[HSEsol] Na2IrNi (R3m): total magnetic moment per atom = 0.33 μB/atom
[HSE03] Rb2CrF5 (P4/mmm), +4.5% biaxial strain in the (001) plane: total magnetic moment per atom = 0.00 μB/atom
[r2SCAN+rVV10] tetragonal MnCuZn6 (P4/mmm, no. 123), ε_biax = -2% in the (001) plane: total magnetic moment per atom = 0.44 μB/atom
[AM05] antiperovskite Mn3PtN (Pm-3m, no. 221), constrained to the Mn3CuN lattice: total magnetic moment per atom = 1.91 μB/atom
[HSE06] orthorhombic ordered Sn0.5Ge0.5MoO4 (Imm2, no. 44) (remark: not the ground state): total magnetic moment per atom = 0.33 μB/atom
[WC] cubic CoMn (Pm-3m, no. 221): total magnetic moment per atom = 2.00 μB/atom
[mBEEF] hexagonal Mo3Rh2Co (P-6m2, no. 187), at 8 gigapascals: total magnetic moment per atom = 0.12 μB/atom
[GGA-PBEsol] B2 MnPd (Pm-3m), +2% biaxial strain in the (110) plane, other dimensions held (remark: not the ground state): total magnetic moment per atom = 2.21 μB/atom
[r2SCAN+rVV10] Mo5S2Se6Te2 (P3m1), on the lattice of Hf5S2Se6Te2: total magnetic moment per atom = 0.67 μB/atom
[GGA-PBEsol] tetragonal ordered GdAs0.2Sb0.8 (I4/mmm, no. 139), constrained to the Y5AsSb4 lattice: total magnetic moment per atom = 3.49 μB/atom
[PBEsol0] monoclinic Ni2As2O7 (nickel pyroarsenate) (C2/m, no. 12), at 15 gigapascals: total magnetic moment per atom = 0.36 μB/atom
[LAK] rhombohedral HfMnCu3Zn (R3m, no. 160) (remark: not the ground state): total magnetic moment per atom = 0.65 μB/atom
[mBEEF] orthorhombic La2CoAg3Si4 (C222, no. 21) (remark: not the ground state): total magnetic moment per atom = 0.17 μB/atom
[r2SCAN+SOC] tetragonal Fe3Zn (P4/mmm, no. 123): total magnetic moment per atom = 2.04 μB/atom
[mBEEF] cubic V3Ga (vanadium-gallium) (Pm-3n, no. 223), constrained to the Nb3Ga lattice: total magnetic moment per atom = 0.68 μB/atom
[PBEsol+SOC] cubic Fe2Co (Fd-3m, no. 227), constrained to the Fe2Pd lattice: total magnetic moment per atom = 1.98 μB/atom